Y8CoIn3 [P63mc], neutral Y-on-In antisite, 24-atom cell; r2SCAN meta-GGA; mean radial shift ⟨Δr⟩ of the defect's first neighbours (negative if inward): 0.031 Å; largest atomic shift in the host crystal: 0.140 Å
Ta4Nb3W [P4/mmm], neutral Nb-on-Ta antisite (14-fold site), 32-atom cell; r2SCAN meta-GGA; mean radial shift ⟨Δr⟩ of the defect's first neighbours (negative if inward): -0.001 Å; largest atomic shift in the host crystal: 0.020 Å
HfN3Ti2 [P4/nmm], neutral hafnium vacancy, 48 atoms per supercell; r2SCAN meta-GGA; mean radial shift ⟨Δr⟩ of the defect's first neighbours (negative if inward): 0.063 Å; largest atomic shift in the host crystal: 0.161 Å
CuPd12Sb3 [P4/mmm], neutral copper antisite on the antimony site (site 1 of 2), 32 atoms per supercell; r2SCAN meta-GGA; mean radial shift ⟨Δr⟩ of the defect's first neighbours (negative if inward): -0.024 Å; largest atomic shift in the host crystal: 0.156 Å
Al2CaMg2N4 [Cm], neutral magnesium vacancy (3-fold site), 27 atoms per supercell; r2SCAN meta-GGA; mean radial shift ⟨Δr⟩ of the defect's first neighbours (negative if inward): 0.021 Å; largest atomic shift in the host crystal: 0.344 Å
InGa6P7 [R3m], neutral In-on-P antisite (site 4 of 7), 42-atom cell; r2SCAN meta-GGA; mean radial shift ⟨Δr⟩ of the defect's first neighbours (negative if inward): 0.197 Å; largest atomic shift in the host crystal: 0.223 Å
MgZn3O4 [P21/m], neutral Zn vacancy (site 1 of 3), 32-atom cell; r2SCAN meta-GGA; mean radial shift ⟨Δr⟩ of the defect's first neighbours (negative if inward): 0.120 Å; largest atomic shift in the host crystal: 0.128 Å
Co3Si2Zr [P6/mmm], neutral cobalt antisite on the zirconium site, 36 atoms per supercell; r2SCAN meta-GGA; mean radial shift ⟨Δr⟩ of the defect's first neighbours (negative if inward): -0.026 Å; largest atomic shift in the host crystal: 0.175 Å